Simulation summary

1. CH2CHCCH on Al-terminated θ-CuAl2(001): detailed balance with unit sticking on optB88-vdW//rev-vdW-DF2 (remark: the same calculation in rev-vdW-DF2 missed its lab check on binding energies) desorption rate constant at 200 °C, log10(k/s⁻¹) -9.6, desorption rate constant at 300 °C, log10(k/s⁻¹) -4.6, desorption rate constant at 400 °C, log10(k/s⁻¹) -1.1
2. Zn(C2H5)(dmap) adsorbed on Ni(111), dmap: 1-dimethylamino-2-propoxide: detailed balance with unit sticking on rev-vdW-DF2 (remark: this method missed its lab check on binding energies) desorption rate constant at 200 °C, log10(k/s⁻¹) -5.0, desorption rate constant at 300 °C, log10(k/s⁻¹) -0.8, desorption rate constant at 400 °C, log10(k/s⁻¹) 2.0